{"compound": "AsRh5Ti", "space_group": "P4/mmm", "system": "Ru incorporated on the Rh sublattice (Ru_Rh) (11-fold site), 1-in-20 replacement", "method": "r2SCAN meta-GGA", "remark": "doubtful: the average over energy may be far from the value at the Fermi level itself, and can even change the other way", "D(E) averaged from about 0.4 eV below to about 0.4 eV above EF [states/eV per atom]": 0.776}
{"compound": "InScTe2", "space_group": "R3m", "system": "neutral Te vacancy (V_Te) (site 1 of 2), supercell size: 28 atoms", "method": "DFT-LDA", "remark": "doubtful: the average over energy may be far from the value at the Fermi level itself, and can even change the other way", "D(E) averaged from about 0.4 eV below to about 0.4 eV above EF [states/eV per atom]": 0.258}
{"compound": "Hf5N6Sc", "space_group": "C2/m", "method": "HSE06 hybrid DFT", "D(E) averaged from about 0.4 eV below to about 0.4 eV above EF [states/eV per atom]": 0.252}
{"compound": "C2HfN3Ti4", "space_group": "R3m", "system": "Sn incorporated on the Ti sublattice (Sn_Ti) (site 3 of 4), 1-in-16 replacement", "method": "DFT-LDA", "D(E) averaged from about 0.4 eV below to about 0.4 eV above EF [states/eV per atom]": 0.340}
{"compound": "AlS8Ta4", "space_group": "F-43m", "system": "Br incorporated on the S sublattice (Br_S) (3-fold site), doped with 12.5% bromine", "method": "HSE12s", "D(E) averaged from about 0.4 eV below to about 0.4 eV above EF [states/eV per atom]": 0.031}
{"compound": "B20 AlPt", "system": "Cu incorporated on the Pt sublattice (Cu_Pt), 1-in-16 replacement", "method": "HSE06 hybrid DFT", "D(E) averaged from about 0.4 eV below to about 0.4 eV above EF [states/eV per atom]": 0.089}
{"compound": "CuMg11Y", "space_group": "C2/m", "method": "AM05", "remark": "doubtful", "D(E) averaged from about 0.4 eV below to about 0.4 eV above EF [states/eV per atom]": 0.495}
{"compound": "GeInLa2", "space_group": "Amm2", "system": "neutral Ge vacancy (V_Ge), supercell size: 28 atoms", "method": "r2SCAN+SOC", "D(E) averaged from about 0.4 eV below to about 0.4 eV above EF [states/eV per atom]": 0.925}
{"compound": "BaCuZnAl", "space_group": "R3m", "system": "neutral H interstitial, 32-atom cell", "method": "v2-sregTM", "D(E) averaged from about 0.4 eV below to about 0.4 eV above EF [states/eV per atom]": 0.500}
{"compound": "CrFe3Ta2", "space_group": "R-3m", "system": "vanadium incorporated on the Cr sublattice, 1-in-4 replacement", "method": "SOGGA", "D(E) averaged from about 0.4 eV below to about 0.4 eV above EF [states/eV per atom]": 1.263, "spin polarization near EF [%]": -11.41, "total spin magnetic moment of the cell [Bohr magnetons]": 5.988, "largest atomic spin magnetic moment [Bohr magnetons]": 0.613}
{"compound": "Al9CuNi2Pt3", "space_group": "P3m1", "system": "Au incorporated on the Pt sublattice (Au_Pt) (site 1 of 3), 1-in-9 replacement", "method": "HSE06 hybrid DFT", "D(E) averaged from about 0.4 eV below to about 0.4 eV above EF [states/eV per atom]": 0.162}
{"compound": "tetragonal molybdenum digermanide", "system": "Cd incorporated on the Mo sublattice (Cd_Mo), 1-in-9 replacement", "method": "DFT-LDA", "D(E) averaged from about 0.4 eV below to about 0.4 eV above EF [states/eV per atom]": 0.283}
{"compound": "Sr9In3O2", "space_group": "P-3m1", "system": "neutral In interstitial, 28-atom cell", "method": "HSE06 hybrid DFT", "D(E) averaged from about 0.4 eV below to about 0.4 eV above EF [states/eV per atom]": 0.690}
{"compound": "O7WY3", "space_group": "C2221", "method": "MS-B86bl", "D(E) averaged from about 0.4 eV below to about 0.4 eV above EF [states/eV per atom]": 0.241}
{"compound": "GaIrO4", "space_group": "I41md", "system": "neutral Ir vacancy (V_Ir), supercell size: 24 atoms", "method": "HSEsol", "remark": "doubtful: the average over energy may be far from the value at the Fermi level itself, and can even change the other way", "D(E) averaged from about 0.4 eV below to about 0.4 eV above EF [states/eV per atom]": 0.198}
{"compound": "La2Ag3CuAl4", "space_group": "P-4m2", "system": "Ga substituting for Al (site 2 of 3), 25% Ga", "method": "HSE12s", "D(E) averaged from about 0.4 eV below to about 0.4 eV above EF [states/eV per atom]": 0.533}
{"compound": "Ca2InGaN2", "space_group": "P4mm", "system": "neutral Ga-on-N antisite (next to 1 Ga), 24-atom cell", "method": "r2SCAN+SOC", "D(E) averaged from about 0.4 eV below to about 0.4 eV above EF [states/eV per atom]": 0.208}
{"compound": "Pt7Ni", "space_group": "Fm-3m", "system": "neutral O interstitial, 32-atom cell", "method": "HSE06 hybrid DFT", "remark": "doubtful: the cells may be in different spin or electronic states, so their differences needn't come from the stated change", "D(E) averaged from about 0.4 eV below to about 0.4 eV above EF [states/eV per atom]": 0.674, "spin polarization near EF [%]": -13.59, "total spin magnetic moment of the cell [Bohr magnetons]": 12.23, "largest atomic spin magnetic moment [Bohr magnetons]": 1.520}
{"compound": "HfZr3Ta2N6", "space_group": "Cm", "system": "S substituting for N (next to 2 Hf, 2 Ta and 2 Zr), 1 in 18", "method": "DFT (PBEsol)", "D(E) averaged from about 0.4 eV below to about 0.4 eV above EF [states/eV per atom]": 0.349}
{"compound": "Cr2O8TaZr", "space_group": "Cmmm", "system": "neutral O vacancy (V_O) (next to 2 Cr and 1 Zr), supercell size: 24 atoms", "method": "MGGAC", "D(E) averaged from about 0.4 eV below to about 0.4 eV above EF [states/eV per atom]": 0.002, "total spin magnetic moment of the cell [Bohr magnetons]": 12, "largest atomic spin magnetic moment [Bohr magnetons]": 2.850}
{"compound": "HfTa3C3", "space_group": "R3m", "system": "W substituting for Ta (site 3 of 3), 1 in 12", "method": "BEEF-vdW", "D(E) averaged from about 0.4 eV below to about 0.4 eV above EF [states/eV per atom]": 0.387}
{"compound": "NiRh2S4", "space_group": "I41/amd", "system": "P incorporated on the S sublattice (P_S), 1-in-16 replacement", "method": "r2SCAN+rVV10", "D(E) averaged from about 0.4 eV below to about 0.4 eV above EF [states/eV per atom]": 0.538}
{"compound": "palladium silicide", "space_group": "Fm-3m", "system": "Ga incorporated on the Si sublattice (Ga_Si), 1-in-8 replacement", "method": "HSE06 hybrid DFT", "D(E) averaged from about 0.4 eV below to about 0.4 eV above EF [states/eV per atom]": 0.363}
{"compound": "B2Ta3", "space_group": "P4/mbm", "system": "Se incorporated on the B sublattice (Se_B), 1-in-12 replacement", "method": "r2SCAN+SOC", "D(E) averaged from about 0.4 eV below to about 0.4 eV above EF [states/eV per atom]": 0.235}